Computed values

tetragonal Ti4MnIn3 (space group No. 123) by DFT (r2SCAN) → Ti–Mn nearest-neighbor distance 2.55 Å, Ti–In nearest-neighbor distance 2.97 Å
orthorhombic Rb2PdSb2 (space group No. 63) by r²SCAN+rVV10 → hull distance 0.0 meV per atom, cohesion energy 2.91 eV per atom, volumetric mass density 4.99 g/cm3, ΔH_f (incl. SOC) -0.574 eV per atom
trigonal Pt2In3 (space group No. 164) by DFT (r2SCAN) → elastic stiffness C11 181 GPa, elastic stiffness C12 102 GPa, elastic stiffness C13 92.8 GPa, elastic stiffness C33 218 GPa, elastic stiffness C44 51.1 GPa, elastic stiffness C14 -3.8 GPa
tetragonal La3Pt2Si2N3 (space group No. 139) by DFT (r2SCAN) → mean imaginary part of the interband dielectric function from 800 to 2500 nm 8.9
Ba2AgGa4Si3 (space group P-4m2) by DFT (r2SCAN) → imaginary part of the interband dielectric function at 0.5 eV 70, imaginary part of the interband dielectric function at 0.75 eV 39, imaginary part of the interband dielectric function at 1 eV 25, imaginary part of the interband dielectric function at 1.25 eV 23, imaginary part of the interband dielectric function at 1.5 eV 27, imaginary part of the interband dielectric function at 2 eV 22
trigonal Ba3ScTa2O9 (space group No. 164) by DFT (r2SCAN) → hyperbolic bandwidth 0.00 eV, mean imaginary part of the interband dielectric function from 800 to 2500 nm 0.17
La2FeGa2Ge4 (space group I4/mmm) by DFT (r2SCAN) → number of electrons in occupied 5d states per La atom 2.3, centre of gravity of the occupied La 5d states with respect to the Fermi energy -3.28 eV, number of electrons in occupied 4f states per La atom 0.2, centre of gravity of the occupied La 4f states with respect to the Fermi energy -1.56 eV, number of electrons in occupied 3d states per Fe atom 6.7, centre of gravity of the occupied Fe 3d states with respect to the Fermi energy -2.90 eV
Na2TlGa3I6 (space group C2/m) by r²SCAN+rVV10 → average QTAIM charge of Na 0.87 e, average QTAIM charge of Tl 0.56 e, average QTAIM charge of Ga 0.57 e, average QTAIM charge of I -0.67 e
Na3PrI6 (space group C2) by r²SCAN+rVV10 (remark: 4f levels left out) → hull distance 28 meV per atom, volumetric mass density 4.18 g/cm3, ΔH_f (incl. SOC) -1.505 eV per atom
AuCu3-type LaBi3 by r²SCAN+rVV10 → real part ε_1 of the complex permittivity for 633 nm light -18, imaginary relative permittivity (2nk) at 633 nm 28
monoclinic NaZr2TiF11 (space group No. 12) by r²SCAN+U → modulus of elasticity in shear 26.0 GPa, Young's modulus 69.2 GPa, Poisson's ratio 0.33, volumetric mass density 3.46 g/cm3, bulk modulus of elasticity 65.4 GPa, A^U 6.6
monoclinic YTiF7 (space group No. 14) by hybrid DFT (HSE06) → calculated minimum direct band gap 6.60 eV, calculated E_g^SOC 6.59 eV